Compound	Space group	System	Functional	Remark	Result
BiCu3Se4	I-42m	-	GGA-PBEsol	-	DOS within ~0.2 eV of E_F 0.602 states/eV per atom
Cu6NiGe	P-6m2	-	GGA-PBEsol	-	DOS within ~0.2 eV of E_F 0.353 states/eV per atom
Mg5Zn	Amm2	-	r2SCAN+SOC	-	DOS within ~0.2 eV of E_F 0.306 states/eV per atom
1T-TiTe2	P-3m1	under biaxial strain of -3% in the (11-20) plane, other dimensions fixed	mBEEF	-	DOS within ~0.2 eV of E_F 0.415 states/eV per atom; mean carrier speed at the Fermi energy 4.607 10⁵ m/s
TaIr2	Fd-3m	-	revTPSS	-	DOS within ~0.2 eV of E_F 1.180 states/eV per atom
MoFeSr2Se6	Fm-3m	-	AM05	-	DOS within ~0.2 eV of E_F 0.888 states/eV per atom; spin polarization P close to the Fermi level -3.51 %; maximum local spin moment 3.100 μ_B
LaPtAlGe	Cmcm	-1% uniaxial strain along [010]	r²SCAN	-	DOS within ~0.2 eV of E_F 0.577 states/eV per atom; E_strain 0.558 meV/atom; uniaxial stress (tension positive) -0.942 GPa
UFe3B2	P6/mmm	+4.5% biaxial strain in the (0001) plane, other dimensions held	rSCAN	-	DOS within ~0.2 eV of E_F 0.656 states/eV per atom; E_strain 78.73 meV/atom; ⟨σ_∥⟩ (tension positive) 24.12 GPa
SnAlNi	F-43m	-	GGA-PBEsol	-	DOS within ~0.2 eV of E_F 0.334 states/eV per atom; mean carrier speed at the Fermi energy 9.663 10⁵ m/s; arithmetic mean of the Voigt and Reuss shear moduli 54.30 GPa; polycrystalline Young's modulus (Hill) 140.9 GPa; elastic stiffness c11 188.7 GPa; elastic stiffness c12 79.65 GPa
ordered Nb2In0.5Ga0.5C	P-6m2	-1.6% isotropic strain within the (0001) plane	GGA-PBEsol	-	DOS within ~0.2 eV of E_F 0.423 states/eV per atom; E_strain 7.578 meV/atom; ⟨σ_∥⟩ (tension positive) -5.199 GPa
GaTa2C MAX phase	P63/mmc	+2% isotropic strain within the (0001) plane	HSE	-	DOS within ~0.2 eV of E_F 0.319 states/eV per atom
SnCdS	P3m1	+2.4% isotropic strain within the (0001) plane	PBEsol+D3(BJ)	-	DOS within ~0.2 eV of E_F 0.319 states/eV per atom; mean carrier speed at the Fermi energy 6.587 10⁵ m/s
NiPtFeSi3	Pmm2	-	mBEEF	-	DOS within ~0.2 eV of E_F 0.585 states/eV per atom
InAl2Co4Mn	Pmmm	-	AM05	-	DOS within ~0.2 eV of E_F 0.603 states/eV per atom; spin polarization P close to the Fermi level 42.13 %; maximum local spin moment 2.931 μ_B
CS2	P63/mmc	1.5 GPa	DFT-LDA	-	DOS within ~0.2 eV of E_F 0.579 states/eV per atom; ΔH relative to P42/mnm 1057 meV/atom
CuAg2SbS4	I-42m	-	WC	-	DOS within ~0.2 eV of E_F 0.089 states/eV per atom
orthorhombic WB	-	+1.2% isotropic strain within the (001) plane	N12	-	DOS within ~0.2 eV of E_F 0.428 states/eV per atom; mean carrier speed at the Fermi energy 6.311 10⁵ m/s; E_strain 4.989 meV/atom; ⟨σ_∥⟩ (tension positive) 6.422 GPa
MgZr3Ir2NiZn2	Amm2	-	HSE	-	DOS within ~0.2 eV of E_F 0.539 states/eV per atom
Pd2W3	I4/mmm	constrained to the Nb3Pd2 lattice	DFT-LDA	-	DOS within ~0.2 eV of E_F 0.812 states/eV per atom
Pr2O2S	P-3m1	+0.5% isotropic strain within the (11-20) plane	GGA-PBEsol	-	DOS within ~0.2 eV of E_F 2.532 states/eV per atom; spin polarization P close to the Fermi level 100 %; maximum local spin moment 1.850 μ_B; E_strain 0.541 meV/atom; ⟨σ_∥⟩ (tension positive) 0.994 GPa
FeRe7	Fm-3m	-	HSE	-	DOS within ~0.2 eV of E_F 0.537 states/eV per atom; spin polarization P close to the Fermi level -4.89 %; maximum local spin moment 2.890 μ_B
Mo2NbS3Se3	P3m1	under uniaxial strain of -1% in the [1-100] direction	GFN1-xTB (tight binding)	doubtful: it relaxed to a cell whose proportions differ from the given one's by over 8%	DOS within ~0.2 eV of E_F 0.506 states/eV per atom; E_strain 0.607 meV/atom; uniaxial stress (tension positive) -1.195 GPa
ordered Mo1.5W1.5Si	R32	+2% isotropic strain within the (0001) plane	GGA-PBEsol	-	DOS within ~0.2 eV of E_F 0.470 states/eV per atom; E_strain 16.09 meV/atom; ⟨σ_∥⟩ (tension positive) 8.669 GPa
ZrTi2Se2Te4	P3m1	-	rVV10	-	DOS within ~0.2 eV of E_F 0.710 states/eV per atom